Compound & Symmetry & System & Theory & Average nearest-neighbor distance [Å] & Extent of the slab's atomic coordinates along the surface normal [Å] & min. internuclear distance [Å] \\
\hline
NbNi$_4$P$_2$(0 0 1) surface & P4$_2$/mnm & 3.5-Å-thick slab & r2SCAN & 2.284 & 2.014 & 2.239 \\